DFT results

r²SCAN+rVV10 run on kesterite Ag₂ZnSnTe₄ finished: shear modulus = 15 GPa, elastic modulus = 41 GPa